Computed values

r2SCAN gives Ba1 N2 in C2/c, no. 15 a B$_0$ of 56 GPa. r2SCAN gives Au7 Sc2 Zn12 in P$\bar{3}$, no. 147 a scandium 3d density of states at the Fermi energy per eV per scandium atom of 0.84, a gold 5d density of states at the Fermi energy per eV per gold atom of 0.054 and a zinc 3d density of states at the Fermi energy per eV per zinc atom of 0.006. r2SCAN+rVV10 predicts that As3 Ba1 Si1 in P1, no. 1 has an average QTAIM charge of Ba of 1.41 e, an average QTAIM charge of Si of 1.18 e and an average QTAIM charge of As of -0.86 e. r2SCAN gives Al3 Ir4 Mn1 in I4/mmm, no. 139 (remark: metallic, and in good metals electrons carry most of the heat) a ratio of bulk to shear moduli (K/G) of 1.84, a longitudinal acoustic velocity of 5.51 km s⁻¹, a transverse speed of sound of 3.09 km s⁻¹, a mean acoustic wave velocity of 3.44 km s⁻¹, a Debye temperature θ$_D$ of 430 K and a minimum lattice thermal conductivity κ$_{min}$ of 1.1 W m-1 K-1.